Sc3RhGa2 [P4/mmm]; r²SCAN; shortest Sc–Rh bond length 2.80 Å; shortest Sc–Ga bond length 2.88 Å